First-principles data

Task: estimate the PBEsol result for YIrAl (Pnma).
Answer: density 9.12 g/cm³, energy above competing phases -18 meV/atom and states at Fermi level 0.59 per eV per atom

Task: estimate the r²SCAN+rVV10 result for ordered Hg₀.₄Cd₀.₄Zn₀.₂Te (Cm).
Answer: density 6.64 g/cm³, energy above competing phases 8 meV/atom and cohesive energy 2.20 eV/atom

Q: What does r²SCAN give for ThNi₂B₂ (C2/c) (no spin)?
A: The density is 9.59 g/cm³, the cohesive energy is 6.05 eV/atom and the states at Fermi level is 0.516 per eV per atom.

Task: estimate the r²SCAN result for Ti₅GeSi₂ (I4/mcm).
Answer: density 4.91 g/cm³, energy above competing phases 31 meV/atom, cohesive energy 5.33 eV/atom and states at Fermi level 0.67 per eV per atom

Task: estimate the PBEsol result for MnGa (I4₁/amd).
Answer: density 7.80 g/cm³, energy above competing phases 87 meV/atom and states at Fermi level 0.44 per eV per atom

Task: estimate the r²SCAN result for Cr₅S₈ (C2/m).
Answer: density 3.80 g/cm³, energy above competing phases 29 meV/atom, cohesive energy 4.13 eV/atom and states at Fermi level 0.20 per eV per atom

Task: estimate the r²SCAN result for Sr₅Ag₂O₈ (I4/mmm).
Answer: density 5.78 g/cm³, energy above competing phases -12 meV/atom and cohesive energy 4.62 eV/atom

Q: What does r²SCAN give for Li₃Ca₂Ni₃N₃ (P2/m)?
A: The density is 3.59 g/cm³, the energy above competing phases is 43 meV/atom, the cohesive energy is 3.92 eV/atom and the states at Fermi level is 0.17 per eV per atom.

Q: What does r²SCAN give for H-LaBO₃?
A: The density is 5.11 g/cm³, the energy above competing phases is 16 meV/atom and the cohesive energy is 7.06 eV/atom.
As measured, LaBO3 (P21/m) has a density of 5.12 g/cm³ (high-temperature monoclinic, X-ray density).

Task: estimate the r²SCAN result for Ag₂MoTe₄O₁₂ (C2/c).
Answer: density 5.96 g/cm³, energy above competing phases -5 meV/atom and cohesive energy 4.03 eV/atom

Task: estimate the r²SCAN result for Zn₂(BO₃)(OH) (P2₁).
Answer: density 3.65 g/cm³, energy above competing phases 9 meV/atom and cohesive energy 4.69 eV/atom

Task: estimate the r²SCAN result for half-Heusler ZrNiSn (F4̄3m).
Answer: density 7.81 g/cm³, energy above competing phases -204 meV/atom and cohesive energy 5.29 eV/atom
Measurements on ZrNiSn (F-43m) find a density of 7.81 g/cm³ (MgAgAs type, X-ray density, X-ray powder diffraction).